Simulation summary

tetragonal TaSr₂TlO₆ (No. 87) by DD-r²SCANH with spin-orbit coupling -> calculated band gap 4.6 eV
RbSc2SbS5 (C2/m) by r²SCAN+rVV10 -> calculated band gap 1.6 eV
rhombohedral PtZnF₆ (No. 148) by HSE06 -> calculated band gap 4.3 eV
KLa2NbO6 (C2/m) by HSE06 -> calculated band gap 5.3 eV
rhombohedral RbClO₃ (rubidium chlorate) (No. 160) by HSE06 -> calculated band gap 6.7 eV
monoclinic SnCrRbO₄ (No. 6) by r²SCAN+U -> calculated band gap 3.0 eV
hexagonal AuLaSb (No. 194) by HSE06 -> calculated band gap 0.0 eV
orthorhombic barium vanadium trisulfide (No. 36) by r2SCAN -> calculated band gap 0.7 eV